Calculated properties

r2SCAN+rVV10 gives lithium- and titanium-codoped wurtzite GaN, with 4.17% and 8.33% of cation sites occupied, respectively (σ = 0, single SQS configuration, Ga42Ti4Li2N48) an average Z*_Born(N) for directions perpendicular to c of -2.68 e and an average Born effective charge of N along the c axis of -2.82 e.

hybrid DFT (HSE06) gives a substitutional vanadium impurity at the silicon site in alpha-quartz SiO2 (space group P3221, No. 154) (global-minimum configuration found for each charge state) (remark: the supercell may bias an open shell's anisotropy; not checked against measurements) an ε(+1/0) − E_VBM at ΔV/V = -1.5% (hydrostatic) of 2.866 eV, an ε(+1/0) − E_VBM at ΔV/V = +1.5% (hydrostatic) of 2.827 eV, an ε(+1/0) − E_VBM at -2% biaxial (001) strain of 2.925 eV, an ε(+1/0) − E_VBM at +2% biaxial (001) strain of 2.753 eV, an ε(+1/0) − E_VBM for the lowest-energy orientation under [100] uniaxial stress at -1% strain of 2.853 eV and an ε(+1/0) − E_VBM for the lowest-energy orientation under [100] uniaxial stress at +1% strain of 2.808 eV.

r2SCAN+rVV10 predicts that a surface O atom (bonded to 3 Ru, and to Al of the adsorbate; 0.1 Å above the adsorbate-free surface's top heavy atom) beside intact adsorbed AlMe2(OiPr) on Ru(0001)-(2×2) with 0.25 ML of O in hcp sites (adsorbed at an areal density of 0.99/nm²) has a shortest O-Ru bond distance of 2.06 Å, a longest O-Ru bond distance of 2.11 Å and a surface–adsorbate O–Al bond length of 1.86 Å.

DFT (r2SCAN) predicts that a La_Al center in AlN (charge state q = 0) has a d_La–N (3 nearest N) of 2.26 Å, a stretching force constant between lanthanum and each of its 3 nearest nitrogen atoms of 9.7 eV/Å², a La–N distance (4th nearest N atom) of 2.32 Å and a k_stretch(La–N) for the 4th nearest N of 7.6 eV/Å².

r2SCAN+rVV10//rev-vdW-DF2 gives the reaction Ir(CH2CHCHCH2)(Cp)* + O* → Ir(CH2CHCCH2)(Cp)* + OH* on Ir(211) (remark: the same calculation in rev-vdW-DF2 missed its lab check; the barrier may be far too high, as the path may not begin at the reactant's lowest pose) an activation barrier with respect to the separately adsorbed reactants of 2.57 eV.

DFT (r2SCAN) gives C interstitial at the (111) ISF in Cu (space group Fm-3m, No. 225) (remark: not checked against measurements) a ΔE_seg, most favourable site in the fault, negative values favouring segregation of -0.210 eV.

LAK on r2SCAN geometries gives an O atom (bonded to 2 Ga and 1 Zn; 2.89 Å from the defect) at interstitial H (charge -1; as H on metal; nearest metals Ga at 1.5 Å, Ga at 2.5 Å, Ga at 2.6 Å, Zn at 3.2 Å and Ga at 3.4 Å) in low-density a-InGaZnO4 (ρ = 5.53 g/cm³) (remark: such values missed their lab check; a learned potential made the glass; usually not the lowest form at this charge; includes a lasting rearrangement of the glass) a nuclear quadrupole coupling constant C_Q of ¹⁷O of 5.81 MHz.

ωB97M-V//ωB97X-D3(BJ) gives gaseous BH(OH) (name: hydrido(hydroxo)boron) a proportion of B 2p character in the vertically ionised molecular orbital of 52 %, a proportion of B 2s character in the vertically ionised molecular orbital of 23 %, a proportion of O 2p character in the vertically ionised molecular orbital of 10 %, a proportion of H 1s character in the vertically ionised molecular orbital of 6 %, a hole-orbital weight outside the occupied free-atom shells (vertical ionization) of 9 % and a root-mean-square orbital radius r_rms of the electron removed by vertical ionization of 1.4 Å.

rev-vdW-DF2 on r2SCAN+rVV10 geometries predicts that single Ni atom on suspended pristine graphene, 4% biaxial tension applied (remark: the same calculation in r2SCAN+rVV10 missed its lab check) has a depth of the deepest binding site below the free-atom energy (positive if bound) of 1.94 eV and a transition-state energy for penetration relative to the free atom of 3.14 eV.

r2SCAN ΔSCF on r2SCAN+rVV10 geometries predicts that a C atom (in CHO2; bonded to H and 2 O) of reacted HCOOH (split into CHO2 (on Zn) and H (on O)) on fluorinated wurtzite ZnO(10-10), with 11.9 F per nm² (coverage 0.75 per nm²) (remark: not checked against measurements; the surface is metastable, as it has a lower form; other products may be lower; less sure, as electrons probably drifted into a level that the hole pulls down) has a C 1s core-electron binding energy shift (ΔCEBE) from C attached to H and 2 O in gaseous HCOOH of -0.50 eV and a final-state (screening) part of the C 1s shift (relative to C bonded to H and 2 O in gaseous HCOOH) of -1.96 eV.

RPBE gives the D513 Ni2Al3(11-20) / 7.4 O atoms per nm² / D513 Ni2Al3(11-20) junction (listed in order from bottom to top, close-packed rows aligned in plane) (remark: the same calculation in r2SCAN missed its lab check; an idealized interface; a lower structure may exist) a work of separation W_sep at the weakest plane of 2.22 J/m².

transition-state theory on r2SCAN+rVV10 gives MoCl5 adsorbed on a full inhibitor layer of trimethoxy(phenyl)silane (bound by SiPh(OMe)3 → SiC9H13O3* + ½ H2; 1.3 per nm²) on clean Mo(110) (1.54 nm² periodic slab, gas held at 10 Pa) (remark: not checked against measurements; with estimated vibrations) a log10 θ_mol,eq (fractional, non-reactive) at 400 °C of 0.0.

rev-vdW-DF2 gives PH2(ads) on NiAl(110) with Al/Ni termination a d_min(P–Ni), adsorbate P to surface Ni of 2.21 Å, a d_min(P–Al), adsorbate P to surface Al of 2.79 Å and an intramolecular P–H bond length of the adsorbed species of 1.43 Å.

LAK on r2SCAN geometries predicts that an H atom (neighbours In at 1.88 Å (which has 4 O), In at 2.10 Å (5 O); nearest O at 2.70 and 2.72 Å) at an O vacancy holding two H (charge +2; as one H on metal and a hydroxyl; the missing O was bonded to 4 In; nearest metals In at 2.1 Å, In at 2.5 Å, In at 2.8 Å, In at 2.9 Å and In at 3.5 Å) in a-In2O3 (remark: such values missed their lab check, which had only other elements; a learned potential made the glass) has a ²H quadrupole coupling constant C_Q of 0.035 MHz and a quadrupolar asymmetry of 0.72.

RPBE-D3//r2SCAN+rVV10 predicts that AlMe3 adsorbed on Si0.5Ge0.5(100), with OH on each dimer's Si and H on its Ge, on alternate sides of the row (molecularly adsorbed at 0.82 per nm²) (remark: not checked against measurements; one random arrangement of the alloy; counts from the monomer, though the vapour can be largely dimers; at best metastable, as a reacted form is lower in r2SCAN+rVV10) has a ΔE_ads (negative means binding) of -1.17 eV.

r2SCAN + harmonic transition-state theory gives silicon dangling bond backed by one germanium, one oxygen and one silicon atom near the interface of HfO2/SiO2 on Si0.75Ge0.25(001) strained to the silicon lattice (0.6 Å into the Si0.75Ge0.25 from interface 1, the upper (001) face of Si0.75Ge0.25 against SiO2, total charge +1, reaction: Si-H + H on an anion → bare Si + H2) (remark: one path at one site in one model; the reactants have a lower arrangement; only H's modes are counted, with one too many at the saddle; no tunnelling; the same calculation in HSE06 missed its lab check) a forward-rate isotope ratio, H over D, at T = 125 °C of 1.8 and a forward-rate isotope ratio, H over D, at T = 400 °C of 1.3.

rev-vdW-DF2 predicts that SiCl3OCH(CH2N(CH3)2)(CH3) adsorbed on the Ni termination of δ-Ni2Si(100) (unit cell with b < a < c) has a ΔZPE_ads of 0.03 eV, a net Bader charge of the adsorbate of 0.03 e, a work function change upon adsorption at one adsorbate per 1.57 nm² of -0.70 eV and an upper end of the adsorbate's harmonic vibrational spectrum of 3056 cm^-1.

LC-ωPBE-D3(BJ)/SMD//B3LYP-D4 gives the aqueous Ge(SiH3)2F-SiH3 + HF2⁻ reaction (Ge–Si cleavage, SiGe cluster model) (3 extra explicit H2O, [etchant] = 1 M, direct route, no adduct) (remark: this method missed its lab check; the change with temperature is unreliable; ωB97M-V's barriers for Ge and SiGe are far above those from measured etch rates) a common logarithm of the transition-state theory (TST) rate per bond per second in 1 molar etchant at 80 °C of -12.2.

transition-state theory on optB88-vdW//r2SCAN+rVV10 gives HfCl4 adsorbed on a full inhibitor layer of hexafluoroacetylacetone (enol) (bound by Hhfac + NH2* → C5HO2F6* + NH3; 1.7 per nm²), less one molecule per cell, on a-Si3N4 with 4.3 NH2/nm² and 4.3 NH/nm² (1.16 nm² surface unit cell) (remark: not checked against measurements; one patch of a glass that a learned potential made; the slab has a lower form; with estimated vibrations) an Arrhenius desorption activation energy of the intact molecule at 250 °C of 1.77 eV, a decadic logarithm of the molecular desorption rate constant in s⁻¹ at 150 °C of -3.6, a decadic logarithm of the molecular desorption rate constant in s⁻¹ at 250 °C of 0.4 and a decadic logarithm of the molecular desorption rate constant in s⁻¹ at 350 °C of 3.2.

rev-vdW-DF2 with HSE06 band edges gives a B_Te center in 2H-MoTe2 (space group P63/mmc, No. 194) (μi = μi(pure element) for every species) (remark: not checked against measurements) a defect formation energy at mid-gap of 2.44 eV and a q minimizing the formation energy E_f(q) at EF = Eg/2 above the VBM of -1 e.

RPBE on r2SCAN geometries gives vacancy-mediated magnesium diffusion in CuAl2 (space group I4/mcm, No. 140) (on the Al sublattice, in a pair with one Al vacancy) (remark: not checked against measurements; an upper bound; activation energies built on it missed their lab check) a migration barrier within the (110) plane of 1.01 eV, an upper bound on the 3D migration barrier of 1.32 eV and an E_saddle,max (solute hops) − E_min (solute–vacancy pair) of 0.78 eV.

DFT (r2SCAN) gives an O atom (bonded to 3 In; 2.54 Å from the defect) at interstitial H (charge -1; as H on metal; nearest metals Ga at 1.8 Å, In at 2.0 Å, In at 2.7 Å, In at 3.0 Å and Ga at 3.0 Å) in a-In–Ga–Zn–O with cation ratio In:Ga:Zn = 2:2:1 (remark: such values missed their lab check; a learned potential made the glass; usually not the lowest form at this charge; the sign means little, as η is near 1) a nuclear quadrupole coupling constant C_Q of ¹⁷O of -4.02 MHz and a quadrupolar asymmetry of 0.96.

DFT (r2SCAN) predicts that polar orthorhombic (Pca21) HfO2 with Ce on 6.25% of the cation sites, with the dopants filling adjacent cation planes in turn, normal to the polar phase's c axis (stress-free, Hf30Ce2O64 cell) (remark: not checked against measurements) has a computed band-gap energy (counting any defect levels) of 2.35 eV.

B2GP-PLYP-D3(BJ)//ωB97X-D3(BJ) gives the gas-phase dissociative electron attachment e⁻ + SnCl(OEt) → Sn(OEt)⁻ + Cl (remark: not checked against measurements) a 0 K thermochemical limit for the reaction of 3.27 eV.

r2SCAN + T-matrix and Boltzmann transport predicts that a Ca_Mg center in MgO (neutral point defects, number density 1·10²⁰ cm⁻³) (remark: this method missed its lab check) has a phonon thermal conductivity at room temperature with the defect's mass mismatch but unchanged force constants of 50.3 W/(m·K) and a κ_lat at room temperature with the defect modeled as a pure force-constant perturbation of 48.6 W/(m·K).

PBEsol + Landauer transport predicts that the Σ17 (223)[1-10] symmetric tilt grain boundary in bcc W (remark: the same calculation in r2SCAN missed its lab check) has an areal resistance of 1.16 fΩ m², an average electron reflection coefficient of 51.8 % and a ballistic Landauer conductance per unit area of 0.4449 ×10¹⁵ S/m².

ωB97M-V//ωB97X-D3(BJ) predicts that the gas-phase dissociative electron attachment e⁻ + HCOOMe → CH2OCHO⁻ + H (parent molecule: methyl formate) (remark: not checked against measurements) has a 0 K thermochemical limit for the reaction of 3.40 eV.

r2SCAN+rVV10 predicts that a shorted MIM structure with TaN(001) plates and a (001)-oriented Pca2_1 Hf0.5Zr0.5O2 insulator (8 cation planes thick, ordered alloy, rock-salt TaN strained to fit the film, abrupt single-domain model, polarization counted from cubic fluorite, at the interface that the polarization points toward) (remark: not checked against measurements; the electrode is strained by up to 6.9%) has an area-normalised count of contacts from film zirconium to electrode tantalum of 15.1 per nm², a min. contact length (film Zr to electrode Ta) of 3.14 Å and a mean separation of film Zr and electrode Ta atoms in contact across the interface of 3.49 Å.

HSE06 on r2SCAN geometries predicts that a Zn atom (bonded to 4 O; 3.90 Å from the defect) at an O vacancy holding one H (charge -1; as H on metal; the missing O was bonded to 1 In, 2 Ga and 1 Zn; nearest metals Ga at 1.7 Å, Ga at 1.7 Å, Zn at 1.9 Å, In at 2.6 Å and Ga at 3.2 Å) in amorphous In-Ga-Zn oxide (In:Ga:Zn = 1:3:6) (remark: such values missed their lab check; a learned potential made the glass; metals trap two of the electrons, and in HSE06 such forms are almost never as stable as charge +1) has a ⁶⁷Zn C_Q of -30.4 MHz.

DFT (r2SCAN) gives an O atom (bonded to 1 Ga and 2 Zn; 2.86 Å from the defect) at an O vacancy holding two H (charge 0; as two H on metals; the missing O was bonded to 2 In and 2 Zn; nearest metals Zn at 1.8 Å, In at 2.2 Å, In at 2.4 Å, Zn at 3.0 Å and Ga at 3.4 Å) in amorphous In-Ga-Zn oxide (In:Ga:Zn = 1:1:2) (remark: such values missed their lab check; a learned potential made the glass) a nuclear quadrupole coupling constant C_Q of ¹⁷O of 5.14 MHz and a quadrupolar asymmetry of 0.52.

HSE06 on r2SCAN geometries predicts that an additional indium atom in the amorphous Si2N2O matrix (q = +3 e, Fermi level in mid-gap, arithmetic mean over the global-minimum sites of the cells) (remark: not checked against measurements; a learned potential made the glass; the guest binds to a flaw of the glass in some cells) has a solution energy relative to a free In atom of 2.89 eV.

LAK ΔSCF on r2SCAN geometries gives a Ga atom (neighbours O at 1.89, 1.91 and 2.02 Å; H at 1.79 Å; nearest metal In at 2.79 Å; 1.54 Å from the defect) at an O vacancy holding one H (charge -1; as H on metal; the missing O was bonded to 2 In and 1 Ga; nearest metals Ga at 1.5 Å, In at 2.0 Å, In at 2.4 Å, Ga at 3.0 Å and Ga at 3.4 Å) in In-Ga-O in the amorphous phase (In:Ga at. ratio 1:2) (remark: not checked against measurements; a learned potential made the glass; metals trap two of the electrons, and in HSE06 such forms are almost never as stable as charge +1; without the cell's charged background, about 0.2 eV higher per unit of positive charge) a Ga 2p XPS binding energy shift vs. the mean over Ga atoms in the defect-free film of -0.56 eV.